Simulation summary

- BaAlGeF (P4/nmm), neutral F vacancy, 32-atom cell, from the pure elements: r2SCAN+rVV10 defect formation energy 5.95 eV
- Ba₃HfTi₂O₉ (P3̄m1, No. 164), V_Ba⁰ (site 2 of 2), 30-atom supercell, referenced to the pure elements: SCAN+rVV10 (remark: doubtful: it includes the strain energy of another functional's geometry) defect formation energy 10.00 eV
- LaFeAl₁₁ (P1̄, No. 2), V_Al⁰ (next to 10 Al), 26-atom supercell, referenced to the pure elements: PET-OMat-S (machine-learned potential) defect formation energy 0.35 eV
- Ca3CuIn3Si2 (P31m), neutral Si-on-In antisite, 27-atom cell, from the pure elements: HSE06 (remark: doubtful: it includes the strain energy of another functional's geometry) defect formation energy 0.69 eV